Computed values

* hexagonal HfMnGe (P-62m): r2SCAN meta-GGA magnetic moment 0.89 μB per atom
* CrOCl (Pmmn), sheet, 1 layer: LDA+U magnetic moment 1.00 μB per atom
* orthorhombic Fe₂CoNi(001) surface (Cmcm), film thickness 6.2 Å: DFT (PBEsol) magnetic moment 2.04 μB per atom
* FeCo3 (Pm-3m), (111) surface, 8.0 Å film: DFT (PBEsol) magnetic moment 1.88 μB per atom
* trigonal VSe₂ (P-3m1), ultrathin sheet, 1L nanosheet: PBE+D3(BJ) (remark: not the ground state; doubtful) magnetic moment 0.18 μB per atom
* SrNdCrO4 (I4mm): DFT (PBEsol) magnetic moment 0.86 μB per atom
* orthorhombic CoFe (Cmmm): RPBE magnetic moment 2.19 μB per atom; vs lab value: CoFe (Pm-3m): saturation moment per atom 2.42 μB (ordered alloy)
* Cu, (111) film, about 10 Å thick, with Ni for the outermost Cu: DFT (PBE) magnetic moment 0.14 μB per atom